DFT results

According to r2SCAN+rVV10 shifted to the HSE06 gap, C$_{12}$H$_{16}$B$_{2}$Mg (#14) has an absorption threshold for vertical transitions at α = 1 μm⁻¹ of 4.25 eV, a theoretical absorption onset relative to the band gap of 0.14 eV, an absorption threshold for vertical transitions at α = 10 μm⁻¹ of 4.34 eV, an α$_{direct}$ at λ = 589 nm of 0.00 per μm and an ideal solar cell efficiency for a 0.5 μm thick absorber with direct absorption only of 0.0 %.